Formula	Symmetry	Case	Functional	Result
intermetallic Pd2InHf	P4/mmm, #123	-	HISS	density of states within about 0.2 eV of the Fermi level 0.310 states/eV per atom; mean Fermi velocity 5.811 10⁵ m/s
intermetallic Pd2CuSn4	R-3m, #166	ε_biax = -1.6% in the (10-10) plane	r2SCAN	density of states within about 0.2 eV of the Fermi level 0.346 states/eV per atom; energy relative to the unstrained cell 4.027 meV/atom; mean in-plane stress, positive in tension -1.941 GPa